First-principles data

MACE-MPA-0 (machine-learned potential) run on KBiHf2Se6 in P4/mmm, tetragonal finished: mean atomic volume = 28 Å3/atom
PBE run on cubic perovskite BaFeO3, -1% biaxial strain in the (001) plane finished: average DOS within approximately ±0.2 eV of the Fermi level = 0.228 states/eV per atom, near-EF spin polarization = -24.23 %, largest on-site spin moment = 2.830 μB, strain energy = 2.103 meV atom⁻¹, direction-averaged in-plane stress σip (positive for tension) = -2.705 GPa
Stillinger-Weber (force field) run on ordered CdSe0.5Te0.5 in P-4m2, tetragonal, +2% biaxial strain in the (001) plane finished: strain energy = 5.499 meV atom⁻¹, direction-averaged in-plane stress σip (positive for tension) = 1.403 GPa
r²SCAN+D4 run on GaBNAs in P-6m2, hexagonal, at 0.5 GPa finished: calculated band gap = 0.2 eV
PBEsol run on CdSn2O3 in C2/m, monoclinic finished: hole conductivity effective mass (directional harmonic mean) = 1.302 mₑ
PBEsol run on Cu2GaAlO4 in P-3m1, +1.2% biaxial strain in the (0001) plane finished: out-of-plane strain normal to (0001) = -0.459 %
HSE06@PBE run on cubic perovskite CsHgF3 finished: calculated band gap = 2.6 eV
MACE-MPA-0+D3(BJ) (machine-learned potential) run on AlAsO4 in I-4, -0.8% biaxial strain in the (001) plane finished: strain energy = 0.184 meV atom⁻¹, direction-averaged in-plane stress σip (positive for tension) = -0.218 GPa
PBEsol run on GeSe, sheet, -0.8% biaxial strain in its plane finished: VBM depth below vacuum = 4.2 eV
PET-OMAD-S (machine-learned potential) run on WTeReSe9 in P3m1, trigonal finished: wavenumber of the lowest-lying optical phonon at the Brillouin zone centre (negative if imaginary) = -46.64 cm^-1
PBE+D3(BJ) run on Hf3S3Te2Se in P31m, trigonal, +2% uniaxial strain along [11-20], other dimensions held finished: strain energy = 2.857 meV atom⁻¹, axial stress under uniaxial loading (tensile positive) = 2.043 GPa
PBE+U run on Eu2Ru3Ge2Si3 in Ibam finished: mean atomic volume = 18 Å3/atom
rev-vdW-DF2 run on Ni3Cu3Sn2 in Pm, -1% uniaxial strain along [100] finished: average DOS within approximately ±0.2 eV of the Fermi level = 0.489 states/eV per atom
SevenNet-0 (machine-learned potential) run on Ge3As4 in Fd-3m finished: formation energy from the elements = 0.1 eV per atom
PBEsol run on BaSe2 in Cmcm finished: calculated density = 4.805 g/cm^3, average distance from each atom to its closest neighbor = 2.732 Å, lattice parameter a = 5.466 Å, b-axis lattice constant = 12.10 Å, unit-cell edge length c = 6.173 Å, mean first-shell distance at the Se site = 2.437 Å [expt.: BaSe2 (ThC2 type, C2/c): density 4.94 g/cm³ (X-ray diffraction)]
PBEsol run on CoAl in P213 finished: average DOS within approximately ±0.2 eV of the Fermi level = 0.776 states/eV per atom, Hill-averaged shear modulus GH = 91.72 GPa, VRH Young's modulus = 234.9 GPa, elastic stiffness coefficient c11 = 315.4 GPa, elastic stiffness coefficient c12 = 110.1 GPa, elastic stiffness coefficient c44 = 85.07 GPa [expt.: CoAl (B2, Pm-3m): Young's modulus 294 GPa]
PET-OMAD-S+D3(BJ) (machine-learned potential) run on ordered CsSnCl1.5I1.5 in Pmmm, orthorhombic (remark: without LO-TO splitting) finished: highest-frequency Γ mode without LO–TO splitting = 138 cm^-1
r2SCAN run on Mn2AgAl in P4/mmm, tetragonal, spins alternating (100) planes (remark: doubtful: it includes the strain energy of another functional's geometry) finished: energy difference ΔE with respect to the ferromagnetically initialised state = 57.42 meV per Mn atom
LDA run on GeF2 in Pnma, orthorhombic finished: calculated direct band gap = 4.288 eV
r2SCAN run on W4Mo2Ir3Ag3 in Pm, monoclinic finished: shortest Ag–neighbor distance in the first coordination shell = 2.746 Å, d_max from Ag to its first coordination shell = 2.880 Å
WC run on NbGaBi in Cc, monoclinic finished: calculated band gap = 0.0 eV
MACE-MPA-0 (machine-learned potential) run on TiNbO4 in P-421m, tetragonal finished: mean atomic volume = 12 Å3/atom
PBE run on α-NiS, -1.5% uniaxial strain along [1-100] finished: mean lateral strain ε_lat = 0.639 %
LDA run on Co2PtNi in Pmmm, orthorhombic finished: average DOS within approximately ±0.2 eV of the Fermi level = 1.170 states/eV per atom, average Fermi velocity = 2.785 10⁵ m/s, near-EF spin polarization = -64.23 %, largest on-site spin moment = 1.618 μB